Computed values

DFT-HSE06 predicts that O on As's site in zinc-blende AlAs (F-43m) (charge -1, O relaxed off the site) has a d(O–Al) for the 2 closest Al neighboring O or its starting site of 1.85 Å, an O–Al bond-stretching force constant k (2 closest Al among the neighbours of O and of its original site) of 7.4 eV/Å², a d(O–Al) for the 3rd closest Al neighboring O or its starting site of 1.99 Å, a k_stretch(O–Al) for the 3rd closest Al to O among those adjacent to it or to its initial site of 1.2 eV/Å², an interatomic distance between O and the 4th nearest of the aluminum atoms neighboring it or its starting position of 3.14 Å and a k_stretch(O–Al) for the 4th closest Al to O among those adjacent to it or to its initial site of 0.5 eV/Å².
DFT-PBEsol predicts that O at an interstitial site in B3 AlP (defect charge of -2) has a shortest O–Al distance around O (×4) of 1.97 Å, a spring constant along the O–Al axis for each of the 4 nearest Al atoms of 2.3 eV/Å², a shortest O–P distance around O (×6) of 2.89 Å and a spring constant along the O–P axis for each of the 6 nearest P atoms of 2.7 eV/Å².